DFT results

DFT-r2SCAN gives Zn substituting for Pd (8-fold site) in BaPd5 [P6/mmm] (1 in 30) a lattice constant a of 5.539 Å, a lattice constant c of 4.367 Å, a mean distance from the doped site to its 8 nearest neighbours of 2.662 Å and a change in volume per atom of -0.162 %.
DFT-r2SCAN gives a (101̄0)-oriented slab of Mg₆La₂Ge₃ (thickness ≈ 7 Å, indices referred to the ordered cell, Pb substituted for the outermost Ge) a work function of 3.78 eV.
DFT-r2SCAN gives In₂Ga₆AsP₃Sb₄ [Fmm2, #42] a hole mass (harmonic mean over directions) of 0.077 m_e and an energy of mixing from InGa3P2Sb2 and InGa3As2Sb2 in the P-4m2 structure of 0.390 meV/atom.
DFT-r2SCAN gives Pb₃SnSe₃Te(1 1 0) surface [P4mm, #99] (film 6.3 angstroms in thickness) a surface energy of 0.15 J/m2.
HISS predicts that Ca2AgCu2 [C2/c] has a density of states within about 0.2 eV of the Fermi level of 0.336 states/eV per atom.
r2SCAN0 predicts that Y₂Sc₃AlN₆ [C2, #5] has a theoretical widest gap near the Fermi level of 2.296 eV and a theoretical gap between filled and empty levels of 2.296 eV.
DSH gives Fe substituting for Si (site 4 of 4) in SiO2 [P1] (1 in 8) (remark: doubtful) a theoretical widest gap near the Fermi level of 4.959 eV. In the lab, undoped SiO2 (phase not stated) shows a band gap of 9.0 eV (300 K).
DFT-HSE06 gives Mo substituting for Ta in TiTaIr2 [P4/mmm] (1 in 8) a substitution energy of 1.02 eV.
DFT-r2SCAN gives a sheet of Hf3Ti2S10 [C2/m] (1 layer) (remark: doubtful: it includes the strain energy of another functional's geometry) an energy of formation of -1.68 eV/atom.
DFT-PBEsol predicts that the (10-10) surface of ZrNiGa [P-62m] (11.8 Å film) has a density of states within about 0.2 eV of the Fermi level of 0.684 states/eV per atom.
SevenNet-l3i5 (machine-learned potential) predicts that Cs2AlHF4 [P4/mmm] has a shear modulus (Hill average) of 13.45 GPa, a Young's modulus (Hill average) of 33.60 GPa, an elastic constant C11 of 46.62 GPa, an elastic constant C12 of 5.42 GPa, an elastic constant C13 of 12.97 GPa and an elastic constant C33 of 45.19 GPa.
HISS gives Ba₃Ge₄(0 1 0) surface [Immm, #71] (film 12.4 angstroms in thickness) a work function of 3.27 eV.
DFT (LDA) predicts that a nanosheet of CaC₁₂ [P6/mmm, #191] (number of layers: 1) (remark: doubtful: it includes the strain energy of another functional's geometry) has an energy of formation of -0.02 eV/atom.
DFT-r2SCAN predicts that the (110) surface of BaAg2Sb2 [P4/nmm] (7.2 Å film) has a density of states within about 0.2 eV of the Fermi level of 0.553 states/eV per atom.
DFT (LDA) gives a (100)-oriented slab of Ti₇Nb₃ (film thickness ~13 Å, plane indexed on the ordered lattice) a work function of 3.55 eV.
DFT-HSE06 predicts that K₃H₂F(1 0 0) surface [Immm, #71] (film 3.9 angstroms in thickness) has a theoretical band gap of 3.73 eV.